DFT results

[DFT (PBE)] LaPd2Ge2 [I4/mmm, tetragonal], at 8 gigapascals: density of electronic states g(E) within roughly 0.2 eV on either side of the Fermi level = 0.516 states/eV per atom
[WC] Mo2TiN3 [P-3m1, trigonal], at 1.5 gigapascals: density of electronic states g(E) within roughly 0.2 eV on either side of the Fermi level = 0.492 states/eV per atom
[LAK] ZrSnSe4 [Cmmm, orthorhombic], at 1.5 gigapascals: density of electronic states g(E) within roughly 0.2 eV on either side of the Fermi level = 0.106 states/eV per atom
[DFT (LDA)] Nb2CN [P4/mmm, tetragonal]: density of electronic states g(E) within roughly 0.2 eV on either side of the Fermi level = 0.427 states/eV per atom, avg. Fermi velocity vF = 7.951 10⁵ m/s
[DFT (LDA)] GaAlCO [P3m1, trigonal]: density of electronic states g(E) within roughly 0.2 eV on either side of the Fermi level = 0.082 states/eV per atom
[DFT (r2SCAN)] GeC [Cm, monoclinic] (remark: doubtful): density of electronic states g(E) within roughly 0.2 eV on either side of the Fermi level = 0.211 states/eV per atom
[DFT (PBE)] MoRh3 [P63/mmc], on the lattice of MoCo3 (remark: doubtful): density of electronic states g(E) within roughly 0.2 eV on either side of the Fermi level = 0.621 states/eV per atom
[DFT (PBEsol)] HfVNiSi2 [I-4m2, tetragonal]: density of electronic states g(E) within roughly 0.2 eV on either side of the Fermi level = 0.948 states/eV per atom
[DFT (r2SCAN)] L11 CuPt [R-3m] (remark: doubtful): density of electronic states g(E) within roughly 0.2 eV on either side of the Fermi level = 0.377 states/eV per atom
[WC] TaSe2, ultrathin sheet, uniaxially strained by -3% along a shortest lattice vector: density of electronic states g(E) within roughly 0.2 eV on either side of the Fermi level = 0.792 states/eV per atom
[DFT (r2SCAN)] WTiGe2 [Pmm2, orthorhombic], -2.25% [001] uniaxial strain: density of electronic states g(E) within roughly 0.2 eV on either side of the Fermi level = 0.396 states/eV per atom, avg. Fermi velocity vF = 6.312 10⁵ m/s, strain energy = 4.382 meV/atom, uniaxial normal stress (compression negative) = -3.917 GPa
[rev-vdW-DF2] heazlewoodite (Ni3S2), under biaxial strain of -3% in the (0001) plane: density of electronic states g(E) within roughly 0.2 eV on either side of the Fermi level = 0.404 states/eV per atom, strain energy = 23.98 meV/atom, mean in-plane stress σ∥ (positive = tensile) = -9.903 GPa
[DFT (r2SCAN)] SbNbTe4 [P-6m2, hexagonal], -1.2% [1-100] uniaxial strain: density of electronic states g(E) within roughly 0.2 eV on either side of the Fermi level = 0.828 states/eV per atom
[DFT (PBEsol)] SrVP2 [I4/mmm]: density of electronic states g(E) within roughly 0.2 eV on either side of the Fermi level = 0.567 states/eV per atom, G_VRH = 40.26 GPa, polycrystalline Young's modulus (Hill) = 104.2 GPa, second-order elastic constant C11 = 117.6 GPa, second-order elastic constant C12 = 80.59 GPa, second-order elastic constant C13 = 52.09 GPa
[DFT (PBEsol)] Li5MoNAs2 [P4/mmm, tetragonal]: density of electronic states g(E) within roughly 0.2 eV on either side of the Fermi level = 0.373 states/eV per atom
[PW91] MoPt [P-6m2, hexagonal]: density of electronic states g(E) within roughly 0.2 eV on either side of the Fermi level = 0.755 states/eV per atom, avg. Fermi velocity vF = 5.716 10⁵ m/s